Computed values

Crystal & Symmetry & Functional & Remark & Result \\
\hline
intermetallic Y$_{4}$Cu$_{3}$Zn & #47 & DFT-r2SCAN & - & (ρλ)_max (worst transport axis) 18.3 ×10⁻¹⁶ Ω m² \\
scandium zinc nitride (Sc$_{3}$ZnN) & #221 & DFT-r2SCAN & - & plasma frequency ω$_{p}$ 0.61 eV; Fermi velocity v$_{F}$ (rms) 1.15 ×10⁵ m/s; resistivity–mean free path product (ρλ) 170 ×10⁻¹⁶ Ω m² \\
CaYbInS4 & Pnma & r2SCAN+rVV10 & - & mean Bader atomic volume of calcium 13.6 Å³; mean Bader atomic volume of ytterbium 14.4 Å³; mean Bader atomic volume of indium 19.1 Å³; mean Bader atomic volume of sulfur 32.6 Å³ \\
intermetallic TaNb$_{5}$ & #65 & DFT-r2SCAN & metallic, and in good metals electrons carry most of the heat & κ$_{el}$ at 300 K from the Wiedemann–Franz relation 32 W m-1 K-1; Pugh's ductility index (B/G) 5.57; longitudinal sound velocity v$_{L}$ 4.74 km s⁻¹; shear sound velocity 1.80 km s⁻¹; v$_{m}$ 2.05 km s⁻¹; Debye temperature 232 K; κ$_{min}$ 0.68 W m-1 K-1 \\
intermetallic LaScRu & #129 & DFT-r2SCAN & - & interband imaginary permittivity ε″ at 3 eV 18; interband imaginary permittivity ε″ at 5 eV 9.1 \\
Cs2KCo(CN)6 & P21/c & DFT-HSE06 & - & computed E$_{g}$^dir 6.92 eV; computed band gap with SOC 6.89 eV \\
Y3CoB7 & Cmcm & DFT-r2SCAN & - & compression modulus 159 GPa \\
Ni2IrCu & Pmm2 & DFT-r2SCAN & - & magnetic moment at the Ir site 0.43 Bohr magnetons; magnetic moment at the Cu site 0.03 Bohr magnetons \\
intermetallic NiRuIr$_{2}$ & #123 & DFT-r2SCAN & - & interband imaginary permittivity ε″ at 3 eV 20; interband imaginary permittivity ε″ at 5 eV 5.7 \\
BaSr$_{2}$Mn$_{2}$Si$_{4}$O$_{14}$ & #5 & r2SCAN+U & - & enthalpy of formation -3.0 eV/atom \\
intermetallic YPd$_{2}$Zn$_{3}$ & #191 & DFT-r2SCAN & - & volume-normalized absorption cross section of a small nanosphere in water (400–700 nm) 31 μm²/μm³; volume-normalized absorption cross section of a small nanosphere in water (700–1350 nm) 3.5 μm²/μm³ \\
intermetallic Pt$_{3}$Ga$_{4}$ & #12 & DFT-r2SCAN & - & Pt–Ga nearest-neighbor distance 2.45 Å \\
tin ruthenium telluride (SnRuTe) & #14 & DFT-r2SCAN & - & tellurium electric field gradient (V$_{zz}$) 25.7 ×10²¹ V/m²; Te-site field-gradient asymmetry parameter 0.42 \\
intermetallic ZrTi$_{2}$In & #123 & DFT-r2SCAN & - & interband imaginary permittivity ε″ at 0.5 eV 69; interband imaginary permittivity ε″ at 0.75 eV 53; interband imaginary permittivity ε″ at 1 eV 39; interband imaginary permittivity ε″ at 1.25 eV 31; interband imaginary permittivity ε″ at 1.5 eV 22; interband imaginary permittivity ε″ at 2 eV 22 \\
intermetallic PrCuSn$_{2}$ & #63 & DFT-r2SCAN & - & (ρλ)_max (worst transport axis) 60.1 ×10⁻¹⁶ Ω m² \\
strontium copper sulfide (SrCu$_{2}$S$_{2}$) & #139 & DFT-r2SCAN & - & compression modulus 77 GPa \\
intermetallic Sc$_{3}$Pt$_{2}$ & #148 & DFT-r2SCAN & - & (ρλ)_max (worst transport axis) 27.6 ×10⁻¹⁶ Ω m² \\
La$_{3}$RhIrPtSn$_{3}$ & #174 & DFT-r2SCAN & - & volume-normalized absorption cross section of a small nanosphere in water (400–700 nm) 12 μm²/μm³; volume-normalized absorption cross section of a small nanosphere in water (700–1350 nm) 4.1 μm²/μm³ \\
ZrSi2O6 & C2/c & DFT-r2SCAN & - & electron density-of-states effective mass 16 mₑ; effective density of states in the conduction band at 300 K 1.6e+21 cm⁻³; energy difference between the first and second conduction bands 0.00 eV; effective mass of holes 4.0 mₑ; density of states effective mass of holes 7.5 mₑ; effective density of states for holes at T = 300 K 5.1e+20 cm⁻³ \\
mercury(II) selenide & #62 & r2SCAN+rVV10 & - & Hg 5d orbital occupancy per atom 9.9; barycentre of the filled part of the Hg 5d band referenced to the valence band edge E$_{v}$ -6.89 eV; Se 4p orbital occupancy per atom 4.9; barycentre of the filled part of the Se 4p band referenced to the valence band edge E$_{v}$ -2.65 eV \\
intermetallic Ir$_{3}$Pt & #123 & DFT-r2SCAN & - & interband imaginary permittivity ε″ at 0.5 eV 193; interband imaginary permittivity ε″ at 0.75 eV 141; interband imaginary permittivity ε″ at 1 eV 71; interband imaginary permittivity ε″ at 1.25 eV 48; interband imaginary permittivity ε″ at 1.5 eV 37; interband imaginary permittivity ε″ at 2 eV 30 \\
GdIrGe2 & Immm & DFT-r2SCAN & - & enthalpy of formation -0.8 eV/atom \\
intermetallic Hf$_{6}$MoZn$_{5}$ & #65 & DFT-r2SCAN & - & absorptive part ε$_{2}$ of the interband dielectric function averaged from 800 to 2500 nm 24 \\
cesium mercury bromide (CsHgBr$_{3}$) & #221 & r2SCAN+rVV10 & - & interband imaginary permittivity ε″ at 0.5 eV 0.02; interband imaginary permittivity ε″ at 0.75 eV 0.07; interband imaginary permittivity ε″ at 1 eV 0.27; interband imaginary permittivity ε″ at 1.25 eV 1.5; interband imaginary permittivity ε″ at 1.5 eV 1.5; interband imaginary permittivity ε″ at 2 eV 1.5 \\